Computed values

monoclinic VSn3Se8 (P2/m, no. 10); r2SCAN+rVV10; density of states within about 0.4 eV of the Fermi level: 0.358 states/eV per atom; spin polarisation near the Fermi level: 47.55 %; largest spin moment on one atom: 1.431 μB
orthorhombic ordered PbAs0.5P0.5 (Amm2, no. 38); DFT-PBEsol; density of states within about 0.4 eV of the Fermi level: 0.398 states/eV per atom
TaHf7N4 (P3m1), on the lattice of TaNb7N4; HSE12s; density of states within about 0.4 eV of the Fermi level: 0.451 states/eV per atom
trigonal Ta3NbW2C3 (P3m1, no. 156), P3m1 ordering, 0% unlike pairs; DFT-PBEsol; density of states within about 0.4 eV of the Fermi level: 0.366 states/eV per atom
monoclinic ScRhCoSi2 (C2, no. 5), uniaxially strained by +1% along [100], zero transverse strain; DFT (r2SCAN); density of states within about 0.4 eV of the Fermi level: 0.475 states/eV per atom; energy relative to the unstrained cell: 1.408 meV/atom; uniaxial stress, positive in tension: 3.136 GPa
ZrCrAs (Pnma); DFT (r2SCAN); density of states within about 0.4 eV of the Fermi level: 0.392 states/eV per atom; shear modulus (Hill average): 84.45 GPa; Young's modulus (Hill average): 208.3 GPa; largest spin moment on one atom: 3.064 μB; Poisson's ratio (Hill average): 0.233; longitudinal speed of sound in a polycrystal: 5.820 km/s
orthorhombic NbMoO5 (Pmma, no. 51); rMS-RPBEl; density of states within about 0.4 eV of the Fermi level: 0.272 states/eV per atom
Hf3TiO2 (C2/m); DFT-PBEsol; density of states within about 0.4 eV of the Fermi level: 0.431 states/eV per atom; shear modulus (Hill average): 116.5 GPa; Young's modulus (Hill average): 288.5 GPa; Poisson's ratio (Hill average): 0.238; longitudinal speed of sound in a polycrystal: 5.315 km/s; transverse speed of sound in a polycrystal: 3.117 km/s
AgIn8Bi2 (C2/m), -2.4% biaxial strain in the (100) plane; DFT (r2SCAN); density of states within about 0.4 eV of the Fermi level: 0.440 states/eV per atom
trigonal Pt3ZrTeSe7 (P3m1, no. 156), under an applied pressure of 1 GPa; DFT (r2SCAN); density of states within about 0.4 eV of the Fermi level: 0.259 states/eV per atom
TaNb3Fe8 (R3m), no spin; hybrid DFT (HSE06) (remark: doubtful: the cells may differ in a second way, such as a distortion that only some of them made, so their differences needn't come from the stated change); density of states within about 0.4 eV of the Fermi level: 0.966 states/eV per atom; energy relative to the ferromagnetic start: 1494 meV per Fe atom
hexagonal YZnPb (P63/mmc, no. 194); DFT (LDA); density of states within about 0.4 eV of the Fermi level: 0.201 states/eV per atom
orthorhombic VSn2TaO8 (Immm, no. 71); DFT-PBEsol; density of states within about 0.4 eV of the Fermi level: 0.295 states/eV per atom; spin polarisation near the Fermi level: 77.80 %; shear modulus (Hill average): 90.55 GPa; Young's modulus (Hill average): 236.7 GPa; largest spin moment on one atom: 1.471 μB; Poisson's ratio (Hill average): 0.307
triclinic CuS2C2O6Cl6 (P-1, no. 2); r2SCAN+D3(BJ); density of states within about 0.4 eV of the Fermi level: 0.246 states/eV per atom
tetragonal MgScTi4Co6 (I4/mmm, no. 139), under an applied pressure of 10 GPa; DFT (r2SCAN); density of states within about 0.4 eV of the Fermi level: 0.386 states/eV per atom; spin polarisation near the Fermi level: 71.57 %; largest spin moment on one atom: 1.069 μB
orthorhombic CaPdSn4 (Cmcm, no. 63); GAM; density of states within about 0.4 eV of the Fermi level: 0.478 states/eV per atom